DFT results

Formula	Case	Method	Remark	Minimum segregation energy over all sites, relative to a substitutional site in bulk Cu (negative if bound) [eV]
nickel impurity at the CSL Σ3 (112)[1-10] symmetric tilt boundary in face-centred cubic copper	one solute atom per 0.63 nm²	DFT-PBEsol	the same calculation in r2SCAN missed its lab check	-0.01